Calculated properties

compound & method & remark & formation energy (reference species: CH4(g), H2(g)) [eV] \\
\hline
surface-bound CCHCHCHCHC on silicon-terminated C54-TiSi2(111) & r²SCAN+rVV10//rev-vdW-DF2 & the same calculation in rev-vdW-DF2 missed its lab check & 8.24 \\